Simulation summary

When BaLu2CuO5 (space group Pnma) is calculated with DFT-r2SCAN, the elastic constant C44 is 62.0 GPa, the elastic constant C55 is 101 GPa and the elastic constant C66 is 57.1 GPa.